DFT results

With DFT-r2SCAN, we obtain for the (114) face of nickel thorium nitride NiTh₄N₄ (I4/mmm) (non-spin-polarized) a workfunction of 2.23 eV.
With DFT-r2SCAN, we obtain for the (210) diruthenium phosphide surface (Fm3̄m) a workfunction of 4.86 eV.
Calculations on the (150) surface of HfFe (Cmcm) with DFT-r2SCAN yield a workfunction of 3.79 eV.
With DFT-r2SCAN, we obtain for the (012) face of scandium palladium germanide Sc₂PdGe (P2₁/m) a workfunction of 4.14 eV.
Calculations on the (151) intermetallic CoNi₄Pt surface (Cmmm) with DFT-r2SCAN yield a workfunction of 4.78 eV.
Calculations on the (113) surface of TiMoAl6 (P4/mmm) with DFT-r2SCAN yield a workfunction of 4.26 eV.
With DFT-r2SCAN, we obtain for the (102) face of manganese cobalt germanide MnCoGe₄ (I4/m) a workfunction of 4.38 eV.
With DFT-r2SCAN, we obtain for the (213̄1) intermetallic Mn₃Al surface (P6₃/mmc) a workfunction of 4.04 eV.
With DFT-r2SCAN, we obtain for the (110) intermetallic Fe₄Rh₃Pd surface (P4/mmm) a workfunction of 4.70 eV.
Calculations on the (331) intermetallic TiW₂Co surface (Fm3̄m) with DFT-PBEsol yield a workfunction of 4.35 eV.
Calculations on the (101̄2) η-Fe₅Si₃ surface with DFT-r2SCAN yield a workfunction of 4.69 eV.
With DFT-r2SCAN, we obtain for the (100) face of bismuth nickel oxide Bi₂NiO₆ (P4₂/mnm) a workfunction of 6.75 eV.
With DFT-r2SCAN, we obtain for the (121) face of molybdenum iron boride MoFe₂B₄ (Immm) a workfunction of 4.81 eV.
With DFT-r2SCAN, we obtain for the (10-12) surface of Ti4AlC3 (P63/mmc) a workfunction of 3.50 eV.
With DFT-r2SCAN, we obtain for the (100) intermetallic Y₆Rh₅Cu surface (Cmmm) a workfunction of 3.46 eV.
Calculations on the (100) surface of CaLa2Fe3C6 (Amm2) with DFT-r2SCAN yield a workfunction of 1.81 eV.